First-principles data

near-interface V_C at SiO$_{2}$/4H-SiC(1$\bar{1}$00), on the 4H-SiC side, 2.0 Å from interface 1, site with 4 Si nearest neighbors by HISS (remark: one site in one model; the defect moves or rebonds away from this site; includes a wider rearrangement of the stack; the same calculation in HSE06 missed its lab check) => spacing of the (q/q−1) and (q+1/q) charge transition levels, U_eff = ε(q/q−1) − ε(q+1/q), at q = +1 0.69 eV
near-interface V_Al in a pseudomorphic Al$_{0.5}$Ga$_{0.5}$N/GaN(0001) heterostructure, 6.0 Å into Al$_{0.5}$Ga$_{0.5}$N from interface 2, the N-polarity (000$\bar{1}$) surface of GaN adjoining Al$_{0.5}$Ga$_{0.5}$N, 4 N first neighbours by TASK (remark: one site in one model; the defect moves or rebonds away from this site; not converged with the cell's size; a broken-symmetry spin state; the same calculation in HSE06 missed its lab check) => spacing of the (q/q−1) and (q+1/q) charge transition levels, U_eff = ε(q/q−1) − ε(q+1/q), at q = +2 -0.73 eV
O interstitial near SiO$_{2}$ on both polar faces of GaN, 6.2 Å into the amorphous SiO2 from interface 1, the Ga face, (0001), of GaN against SiO2, bonded to 1 O + 1 Si at charge +1, bonded to 1 Ga + 1 Si at charge -2 by HSE06 (remark: one site in one model; its depth differs with its charge; this method missed its lab check) => spacing of the (q/q−1) and (q+1/q) charge transition levels, U_eff = ε(q/q−1) − ε(q+1/q), at q = 0 1.27 eV, spacing of the (q/q−1) and (q+1/q) charge transition levels, U_eff = ε(q/q−1) − ε(q+1/q), at q = -1 1.35 eV
C interstitial near the amorphous Al$_{2}$O$_{3}$/amorphous InGaZn$_{4}$O$_{7}$ interface, 5.7 Å into the amorphous InGaZn4O7 from interface 2, bonded to 3 O at charge +4, bonded to 1 In + 2 O at charge +2 by HSE06 (remark: one site in one model; includes a wider rearrangement of the stack; not converged with the cell's size; an unsure charge correction; its depth differs with its charge; this method missed its lab check) => spacing of the (q/q−1) and (q+1/q) charge transition levels, U_eff = ε(q/q−1) − ε(q+1/q), at q = +3 -3.63 eV
F interstitial near the amorphous Al$_{2}$O$_{3}$/amorphous InGaZnO$_{4}$ interface, interface 2, 6.3 Å into a-InGaZnO$_{4}$, charge +1: bonded to 2 In, charge -1: bonded to 2 In + 1 Zn by r²SCAN (remark: one site in one model; includes a wider rearrangement of the stack; involves a charge at which the stack's own anions bond to each other; the defect moves or rebonds away from this site; not converged with the cell's size; its depth differs with its charge; the same calculation in HSE06 missed its lab check) => spacing of the (q/q−1) and (q+1/q) charge transition levels, U_eff = ε(q/q−1) − ε(q+1/q), at q = 0 -0.83 eV
an O vacancy near the interface of Al2SiO5 on GaN(0001), 3.3 Å into the amorphous Al2SiO5 from interface 2, the N face, (000-1), of GaN against Al2SiO5, at a site bonded to 1 Al + 1 Si by HSE06 (remark: one site in one model; a nearby site is lower; a lower state of another sort isn't counted; includes a wider rearrangement of the stack; a lower structure may be missing; this method missed its lab check) => spacing of the (q/q−1) and (q+1/q) charge transition levels, U_eff = ε(q/q−1) − ε(q+1/q), at q = +1 -1.61 eV
interstitial H near the interface of pseudomorphic Si on Si0.75Ge0.25(001), interface 1, 4.1 Å deep in Si, 2 bonded Si neighbours when charged +1, 1 when charged -1 by HSE06 (remark: one site in one model; this method missed its lab check) => spacing of the (q/q−1) and (q+1/q) charge transition levels, U_eff = ε(q/q−1) − ε(q+1/q), at q = 0 -0.22 eV
S on O's site near the interface of amorphous HfO2 on monolayer MoS2, 1.4 Å into the amorphous HfO2 from interface 2, at a site bonded to 3 Hf by HISS (remark: one site in one model; a nearby site is lower; a lower state of another sort isn't counted; includes a wider rearrangement of the stack; the same calculation in HSE06 missed its lab check) => spacing of the (q/q−1) and (q+1/q) charge transition levels, U_eff = ε(q/q−1) − ε(q+1/q), at q = +2 2.61 eV
substitutional C on an Hf site near the amorphous HfO$_{2}$/amorphous InGaZn$_{4}$O$_{7}$ interface, a-HfO$_{2}$ side, 1.2 Å from interface 1, site with 5 O nearest neighbors by HSE06 (remark: one site in one model; includes a wider rearrangement of the stack; involves a charge at which the stack's own anions bond to each other; this method missed its lab check) => spacing of the (q/q−1) and (q+1/q) charge transition levels, U_eff = ε(q/q−1) − ε(q+1/q), at q = +1 -1.32 eV
near-interface V_As in a pseudomorphic Al$_{0.25}$Ga$_{0.75}$As/GaAs(001) heterostructure, 5.0 Å from interface 1 on the Al$_{0.25}$Ga$_{0.75}$As side, at a site with 1 Al and 3 Ga nearest neighbours by HSE06 (remark: one site in one model; includes a wider rearrangement of the stack; not converged with the cell's size; this method missed its lab check) => spacing of the (q/q−1) and (q+1/q) charge transition levels, U_eff = ε(q/q−1) − ε(q+1/q), at q = -1 0.57 eV
N_O centre near the interface of Al$_{2}$O$_{3}$-capped GaN(0001), 4.7 Å inside the a-Al$_{2}$O$_{3}$ layer, measured from interface 1 with the Ga-face (0001) of GaN, site bonded to 3 Al atoms by HISS (remark: one site in one model; the same calculation in HSE06 missed its lab check) => spacing of the (q/q−1) and (q+1/q) charge transition levels, U_eff = ε(q/q−1) − ε(q+1/q), at q = 0 1.28 eV
oxygen vacancy near the interface of (0001)-oriented GaN with HfO$_{2}$, 1.5 Å inside the a-HfO$_{2}$ layer, measured from interface 2 with the N-face (000$\bar{1}$) of GaN, site bonded to 3 Hf atoms by r²SCAN (remark: one site in one model; the defect moves or rebonds away from this site; the same calculation in HSE06 missed its lab check) => spacing of the (q/q−1) and (q+1/q) charge transition levels, U_eff = ε(q/q−1) − ε(q+1/q), at q = 0 1.81 eV, spacing of the (q/q−1) and (q+1/q) charge transition levels, U_eff = ε(q/q−1) − ε(q+1/q), at q = -1 -0.08 eV
interstitial H near the interface of monoclinic ZrO2(001) on amorphous SiO2, 0.7 Å into the amorphous SiO2 from interface 1, bonded to 1 O at charge +1, bonded to 1 Si at charge -1 by TASK (remark: one site in one model; its depth differs with its charge; the same calculation in HSE06 missed its lab check) => spacing of the (q/q−1) and (q+1/q) charge transition levels, U_eff = ε(q/q−1) − ε(q+1/q), at q = 0 -4.02 eV
O vacancy near the interface of ZrO$_{2}$/SiO$_{2}$ on the (001) surface of Si, 0.4 Å on the a-SiO$_{2}$ side of interface 3, the second one between SiO$_{2}$ and ZrO$_{2}$, at a site bonded to 1 Si + 2 Zr by TASK (remark: one site in one model; not converged with the cell's size; the same calculation in HSE06 missed its lab check) => spacing of the (q/q−1) and (q+1/q) charge transition levels, U_eff = ε(q/q−1) − ε(q+1/q), at q = +1 -1.73 eV
O interstitial near the amorphous Al$_{2}$O$_{3}$/amorphous SiO$_{2}$ interface, depth of 0.9 Å in amorphous Al$_{2}$O$_{3}$ from interface 2, 4 Al neighbor(s) in charge state +2, 4 Al neighbor(s) in charge state -2 by HSE06 (remark: one site in one model; the defect moves or rebonds away from this site; not converged with the cell's size; a charge may be bound only by the small cell; this method missed its lab check) => spacing of the (q/q−1) and (q+1/q) charge transition levels, U_eff = ε(q/q−1) − ε(q+1/q), at q = 0 1.48 eV
interstitial H near the Si(110)/SiO$_{2}$ interface, z = 3.0 Å into a-SiO$_{2}$ (z = 0 at interface 2), nearest bonded atoms 1 O at q = +1 and 1 Si at q = -1 by HISS (remark: one site in one model; its rebonding leaves an atom further out short of a bond; the H stays a proton, with its electrons on the stack's own atoms; its depth differs with its charge; the same calculation in HSE06 missed its lab check) => spacing of the (q/q−1) and (q+1/q) charge transition levels, U_eff = ε(q/q−1) − ε(q+1/q), at q = 0 -0.34 eV